DFT results

According to r²SCAN on r²SCAN+rVV10 geometries, a surface O atom (bonded to Mo of the adsorbate; 1.9 Å above the adsorbate-free surface's top heavy atom) beside reacted MoF6 (turned into F6MoO (with O from the slab, on In and Zn)) on amorphous InGaZnO4 with 6.9 OH groups/nm² (surface concentration Γ = 0.86 nm⁻²) (remark: one small patch, and a learned potential made the glass; the surface is metastable, as it has a lower form; other products may be lower) has a Bader charge of O (ground state) of -0.69 e. At the ωB97X-D3(BJ) level, gaseous Si(OMe)2(OEt)⁻ (singlet, anion of: ethoxodimethoxosilicon) shows a Hirshfeld charge on the Si atom of 0.02 e, a least positive Hirshfeld charge on one methoxo ligand of -0.34 e, a most positive Hirshfeld charge on one methoxo ligand of -0.33 e and a Hirshfeld charge on the ethoxo ligand of -0.35 e.